DFT results

Within RPBE//rev-vdW-DF2, the CCHCHCHC* + O* → CCHCCHC* + OH* step on the (0001) surface of Ru (remark: the barrier may be too low, as DFT didn't follow the whole path) is found to have an activation barrier with respect to the separately adsorbed reactants of 2.51 eV. Within ωB97M-V//ωB97X-D3(BJ), the splitting of a free ZnH(CF₃) molecule into neutral Zn(CF₃) and H fragments (remark: not checked against measurements) is found to have a D_0 of 3.38 eV. The reaction O-H* + HfCl4 → O-HfCl3* + HCl at a full inhibitor layer of aniline (bound by aniline + OH* → C6H6N* + H2O; 4.2 per nm²), less one molecule per cell, on amorphous HfO2 with 6.7 OH per nm² (1.19 nm² cell) was studied in rev-vdW-DF2//r²SCAN+rVV10 (remark: not checked against measurements; from a constrained structure, not a true saddle; one patch of a glass that a learned potential made; the top may be a constrained point on the way into the layer), where its ΔETS (vs. separated reactants) equals -0.23 eV and its increase in TS energy caused by the inhibitor, relative to the uninhibited surface, each at its best site equals 1.08 eV. isolated Ru adatom on an unsupported hBN monolayer was studied in r²SCAN+rVV10, where its stable charge state at midgap Fermi level equals 0.00 e.